First-principles data

CsNa$_{2}$H$_{2}$F [#71], neutral hydrogen-site vacancy, cell size N$_{atoms}$ = 30 | GW (G0W0@r2SCAN) | theoretical largest eigenvalue gap in the neighborhood of the Fermi level: 2.379 eV | theoretical energy separation between the highest filled and lowest empty states: 2.269 eV
keatite (SiO$_{2}$) | HISS | theoretical largest eigenvalue gap in the neighborhood of the Fermi level: 8.592 eV | theoretical energy separation between the highest filled and lowest empty states: 8.592 eV [experiment: SiO2 (α-quartz, P3121): band gap = 8.9 eV]
AgZnGaS3 [Cm], Se substituting for S (next to 1 Ag, 1 Ga and 2 Zn), 1 in 18 | PBE0 | theoretical largest eigenvalue gap in the neighborhood of the Fermi level: 2.542 eV | theoretical energy separation between the highest filled and lowest empty states: 2.542 eV
SbTeCl [P3m1], neutral Te-on-Cl antisite, 27-atom cell | TM (remark: doubtful: the moment doesn't fit the electron count, so bands are partly filled on this k-mesh) | theoretical largest eigenvalue gap in the neighborhood of the Fermi level: 0.504 eV | theoretical energy separation between the highest filled and lowest empty states: 0.000 eV